Computed values

B20 RuGe in P213, Os substituting for Ru, 1 in 16 / optB86b-vdW (remark: doubtful: it includes the strain energy of another functional's geometry) / substitution energy 0.7 eV
RuPt in P4/nmm, Zn_Pt center, site fraction 1/16 / DFT-PBEsol / substitution energy -0.3 eV
M-type lutetium tantalate in C2/c, Fe_Ta center, site fraction 1/4 / AM05 (remark: doubtful: it includes the strain energy of another functional's geometry) / substitution energy 7.4 eV
Ca2Rh3Pt in R-3m, Mg substituting for Ca, 1 in 8 / DFT (r2SCAN) / substitution energy 0.8 eV
Sb2SeTe2 in P-1, Cl substituting for Se (6-fold site), 1 in 6 / HSE06+D3(BJ) / substitution energy 0.1 eV
GaAl5P6 in P-4m2, Ge_Al center (site 3 of 3), site fraction 1/20 / AM05 (remark: doubtful: it includes the strain energy of another functional's geometry) / substitution energy 1.7 eV
WC-type molybdenum monocarbide, In_Mo center, site fraction 1/18 / DFT-PBEsol / substitution energy 5.3 eV
MnRu4FeGa2 in P4/mmm, Si substituting for Ga (site 1 of 2), 1 in 8 / DFT (r2SCAN) / substitution energy -1.1 eV
tetragonal lanthanum vanadate, Sb_V center, site fraction 1/6 / hybrid DFT (HSE06) (remark: doubtful: it includes the strain energy of another functional's geometry) / substitution energy 5.3 eV
In6AsSb5 in P1, Pb_In center (site 3 of 6), site fraction 1/18 / DFT (LDA) (remark: doubtful: it includes the strain energy of another functional's geometry) / substitution energy 0.8 eV
CaYPt4Sn2 in P-6m2, Ag_Pt center (next to 3 Ca, 4 Pt, 3 Sn and 1 Y), site fraction 1/16 / DFT (r2SCAN) / substitution energy 1.0 eV
Ga3AlP2As2 in Amm2, Si substituting for As, 1 in 8 / hybrid DFT (HSE06) / substitution energy 2.2 eV
HfTi5N6 in P4/mmm, S substituting for N (site 3 of 4), 1 in 24 / r2SCAN+rVV10 / substitution energy 2.6 eV
wolframite nickel tungstate, P_O center (next to 1 Ni and 2 W), site fraction 1/16 / DFT-PBEsol (remark: not the ground state; doubtful) / substitution energy 4.1 eV
monoclinic magnesium tungstate, Mn_W center, site fraction 1/4 / DFT (r2SCAN) / substitution energy 5.6 eV
MgSc2GeO6 in R3, Zr substituting for Sc (site 1 of 2), 1 in 14 / r2SCAN+rVV10 / substitution energy 2.5 eV